{"formula": "hexagonal Fe7B3", "sg": "P63mc, hexagonal", "case": "substitutional carbon on the boron site (C_B), sublattice concentration 1/12", "xc": "r²SCAN", "density of states within about 0.4 eV of the Fermi energy [states/eV per atom]": 0.531, "spin polarization P close to the Fermi level [%]": -35.03, "cell spin magnetic moment [μ_B]": 60.16, "maximum local spin moment [μ_B]": 2.388}
{"formula": "trigonal La3BiSe2 (10-10) surface", "sg": "P-3m1, trigonal", "case": "11.4 Å thick layer", "xc": "r2SCAN+D3(BJ)-ATM", "surface energy γ [J/m²]": 1.12}
{"formula": "tetragonal MgTi2Mo (110) surface", "sg": "P4/mmm, tetragonal", "case": "9.1 Å thick layer", "xc": "WC", "vacuum work function [eV]": 3.84}
{"formula": "tetragonal CeCu2Si2 (100) surface", "sg": "I4/mmm, tetragonal", "case": "6.0 Å thick layer", "xc": "LDA", "remark": "doubtful: it includes the strain energy of another functional's geometry", "surface energy γ [J/m²]": 1.93}
{"formula": "monoclinic Zr2TaSe5Te", "sg": "Cm, monoclinic", "xc": "HSE06+D3(BJ)", "formation energy per atom [eV atom⁻¹]": -1.21}
{"formula": "monoclinic CuHgInTe3", "sg": "Cm, monoclinic", "case": "neutral native tellurium interstitial (Te_i), 36-atom supercell", "xc": "HISS", "theoretical maximum bandgap in the neighbourhood of the Fermi energy [eV]": 0.943, "theoretical occupied-unoccupied gap [eV]": 0.943}
{"formula": "Be2Re", "case": "thin film exposing the (10-10) face, around 11 angstroms thick, outermost beryllium swapped out for hafnium", "xc": "PBEsol", "mean nearest-neighbour distance [Å]": 2.284, "vertical height h between the lowest and highest atoms [Å]": 11.43, "substituent–host NN distance in the slab [Å]": 2.619}
{"formula": "tetragonal ZrIrPtZn (100) surface", "sg": "I-4m2, tetragonal", "case": "6.1 Å thick layer", "xc": "MGGAC", "density of states within about 0.2 eV of the Fermi energy [states/eV per atom]": 0.819}